DFT results

DFT (r2SCAN) run on ScAcTeO6 in P312, -2% uniaxial strain along [0001] (remark: without LO-TO splitting) finished: top zone-centre optical mode = 704 1/cm
DFT (PBEsol) run on Mg2ScPd3 in P4/mmm, -1.5% uniaxial strain along [110] (remark: without LO-TO splitting) finished: top zone-centre optical mode = 303 1/cm